First-principles data

GaN(0001) after 3.8 HCl per nm² adsorb on a surface having three Ga–OH and one Ga–H2O per four top-layer Ga atoms (A = 1.05 nm² per surface cell) was studied in r²SCAN+rVV10 (remark: a rebuilt layer, which a real surface needn't reach; from a provisional projection; the polar slab has an unscreened field; the starting surface has a lower form), where its mean ICOHP of the intact Ga–N back bonds before modification, for surface Ga bonded to 1 Cl of the added atoms equals -5.61 eV and its final-state average ICOHP of the unbroken back bonds to N of surface Ga atoms having 1 added Cl neighbours equals -5.61 eV.
RbAu4In2 (space group I4/mcm) (r²SCAN geometry) was studied in LAK, where its G/A (ballistic) across (001) equals 0.541 ×10¹⁵ S/m², its G/A (ballistic) across (100) equals 0.306 ×10¹⁵ S/m², its G/A (ballistic) across (110) equals 0.295 ×10¹⁵ S/m², its G/A (ballistic) across (101) equals 0.446 ×10¹⁵ S/m² and its G/A (ballistic) across (111) equals 0.410 ×10¹⁵ S/m².
layered hexagonal (held flat) GaN with Sc on 25% of the cation sites (clamped to the wurtzite phase's (0001) plane at +3% biaxial strain, one quasi-random Ga36Sc12N48 cell) was studied in HSE06 on r²SCAN+rVV10 geometries (remark: not checked against measurements), where its relative energy (wurtzite film = 0) equals 249.4 meV per formula unit.
Within transition-state theory on r²SCAN+rVV10, the reaction Ru(tmm)(CO)3 → Ru(tmm)(CO)2* + CO* (Ru(tmm)(CO)3 = tricarbonyl(trimethylenemethane)ruthenium) at a full inhibitor layer of iodoethane (bound by EtI → C2H5* + I*; 2.7 per nm²), less one molecule per cell, on clean Cu(111) (1.48 nm² supercell, gas pressure 10 Pa) (remark: not checked against measurements; the inhibitors move aside, over an unknown barrier; the product can fall back, so it assumes a further step that takes 1 s; with estimated vibrations) is found to have a log10 of the net rate per site in s⁻¹ at 150 °C, ignoring competing reactions of -0.6, a log10 of the net rate per site in s⁻¹ at 250 °C, ignoring competing reactions of -3.0 and a log10 of the net rate per site in s⁻¹ at 350 °C, ignoring competing reactions of -4.6.
Within ωB97X-D3(BJ), the vapor-phase oxidative addition (OA) step PtCl2(CO) + SiH2Cl2 → PtH(SiHCl2)Cl2(CO) (remark: a species has a lower, rearranged form) is found to have a Si···H separation in the product after cleavage of this bond of 2.00 angstrom, a Si-H Mayer BO (cleaved bond, product) of 0.25, a newly formed Pt–Si bond distance in the product of 2.33 angstrom, a Mayer bond order (MBO) of the newly formed Pt–Si bond in the product of 0.73, a newly formed Pt–H bond distance in the product of 1.58 angstrom and a Mayer bond order (MBO) of the newly formed Pt–H bond in the product of 0.64.
Within r²SCAN+rVV10//rev-vdW-DF2, the surface reaction O2(ad) → 2 O(ad) on Ir(111) with coadsorbed CH2CHCH2 (2.9 nm⁻²) (lateral cell area: 1.03 nm²) (remark: the same calculation in rev-vdW-DF2 missed its lab check on clean surfaces' barriers; any barrier to entering the layer is left out) is found to have a transition-state level on the energy profile, with the gas-phase reactant as zero of -1.67 eV.
Within r²SCAN-D4/SMD//B3LYP-D4 with no outer waters, the aqueous conversion of [Cu(OH)(H2O)5]⁺ (octahedral, doublet) to [Cu(OH)(H2O)3]⁺ (square planar, doublet) (balanced by liquid water) (remark: not checked against measurements) is found to have a change in standard Gibbs free energy at 25 °C of 15.1 kJ mol⁻¹.
Within r²SCAN+rVV10//rev-vdW-DF2, CpH adsorbed on Ru/Si-terminated CsCl-type RuSi(110) (remark: the same calculation in rev-vdW-DF2 missed its lab check) is found to have a chemisorption or physisorption energy (negative if bound) of -1.52 eV and an E_form using CH4 gas and H2 gas as references of 5.24 eV.